DFT results

crystal & symmetry & case & method & remark & result \\
\hline
(001)-oriented monoclinic HfO₂ after surface hydroxylation (7.6 × 10¹⁴ OH/cm² in bridging sites) & - & C atom (in C2H3O2; bonded to 3 H and C) of reacted acetic acid (split into C2H3O2 (on Hf) and H (on O)), adsorbate coverage of 0.95 per nm² & PBEsol ΔSCF on r2SCAN+rVV10 geometries & not checked against measurements; other products may be lower & core-level C 1s binding-energy shift (relative to C bonded to 3 H and C in gaseous AcOH) -1.43 eV \\
B in place of one Si atom in the top plane of the Si-terminated NiSi2(111) surface & - & - & RPBE on rescaled rev-vdW-DF2 geometries & the same calculation in rev-vdW-DF2 missed its lab check on pure metals & substitution energy (B taken from gaseous BH3 minus 3/2 H2, Si returned to solid Si) 0.41 eV; segregation energy (from the like site 4.6 Å deep, negative if this site is favored) -0.31 eV \\
4H-SiC & P63mc & interstitial Ti, 4H polytype, charge +3, spin 1/2, about Cs symmetry & PBEsol on HSE06 geometries & a mean over unlike nuclei or directions & net spin on all the C atoms 0.29 electrons; net spin on all the Si atoms 0.18 electrons; net spin on all the Ti atoms 0.53 electrons \\
the reaction Mo((CH3)3CN)2(N(CH3)2)2* → Mo((CH3)3CN)(N(CH3)2)2* + (CH3)3CN* on Si-terminated Mo3Si(110) & - & - & harmonic transition-state theory on RPBE//rev-vdW-DF2 & the barrier may be far too high, as the path may not begin at the reactant's lowest pose; the reactant is unbound in this method, so this means little & log10 of the forward rate constant in s⁻¹ (200 °C) -4.9; log10 of the forward rate constant in s⁻¹ (300 °C) -1.9; log10 of the forward rate constant in s⁻¹ (400 °C) 0.2 \\
Al-terminated θ-CuAl2(110) with 8.0 O atoms per nm², deposited at random and annealed & - & mean of 2 samples, cut with its top layer 1.35 Å above the next (Al) layer, termination variant 1, 163 Å² surface cell & r2SCAN + Boltzmann transport & this method missed its lab check on pure metals & diffuseness 1 - p of electron scattering (share of drift momentum lost, 0 if specular) 0.759; added resistivity times thickness per surface of a thick film (averaged over current directions) 9.93 μΩ cm nm; added resistivity times thickness per surface of a thick film (current along [001]) 9.82 μΩ cm nm; added resistivity times thickness per surface of a thick film (current along [1-10]) 10.04 μΩ cm nm \\
oxygen vacancy in amorphous mixed In–Ga oxide, metal ratio In:Ga = 2:1 & - & 180-atom model no. 3, E_F = E_CBM, chemical potential from ½O₂ & HISS & a learned potential made the glass; not checked against measurements & formation energy at the most stable site (charge +2) 1.93 eV; formation energy at the most stable site (charge 0) 2.23 eV \\
the gas-phase reaction CH2NH → HCN + H2 & - & - & optB88-vdW//PBE0-D3(BJ) & the same calculation in ωB97M-V missed its lab check on main-group barriers & activation enthalpy at 298 K (one step) 374.9 kJ/mol \\
Ga-substituted SiGe (F-43m, 0.926% Ga occupancy on the Si site, 2.2×10²⁰ cm⁻³) & - & ordered alloy, periodically repeated neutral dopants, lattice constants fixed at the undoped r2SCAN values, no SOC & r2SCAN & the same calculation in HSE06 missed its lab check & optical effective mass (undoped host with as many holes in rigid bands) 0.288 m_e; unscreened plasma energy (undoped host with as many holes in rigid bands) 1.02 eV \\
the reaction Ir(cyclo[CCHCHCHCH])(CH2CHCHCH2)* → Ir(CH2CHCHCH2)* + cyclo[CCHCHCHCH]* on Ir(211) & - & - & harmonic transition-state theory on r2SCAN+rVV10//rev-vdW-DF2 & the same calculation in rev-vdW-DF2 missed its lab check on barriers & log10 of the forward rate constant in s⁻¹ (200 °C) -3.3; log10 of the forward rate constant in s⁻¹ (300 °C) -0.4; log10 of the forward rate constant in s⁻¹ (400 °C) 1.7; log10 of the backward rate constant in s⁻¹ (300 °C, per site at unit coverages) -0.7 \\
gas-phase reaction Rh(C2H4)2(acac) → Rh(C2H4)2 + acac & - & acac: acetylacetonate & optB88-vdW//PBE0-D3(BJ) & not checked against measurements & reaction enthalpy at 298 K 374.1 kJ/mol \\
amorphous phase of In-Ga-Zn-O with 2:1:2 cation stoichiometry & - & O atom (bonded to 1 In and 2 Zn at 1.86 to 2.13 Å), pristine, quenched model 4 & r2SCAN & such values missed their lab check; a learned potential made the glass & quadrupole coupling C_Q of ¹⁷O -3.37 MHz; field-gradient asymmetry η 0.82 \\
clean TiN(100) slab & - & C atom (bonded to O and 2 C, and to Ti of the surface) of intact adsorbed acetone, adsorbate coverage of 0.86 per nm² & r2SCAN ΔSCF on r2SCAN+rVV10 geometries & not checked against measurements & core-level C 1s binding-energy shift (relative to C bonded to O and 2 C in gaseous acetone, after adding the adsorbate-free surface's work function) -6.27 eV; initial-state part of the C 1s shift (relative to C bonded to O and 2 C in gaseous acetone, after adding the adsorbate-free surface's work function) -2.64 eV; final-state (screening) part of the C 1s shift (relative to C bonded to O and 2 C in gaseous acetone, after adding the adsorbate-free surface's work function) -3.63 eV \\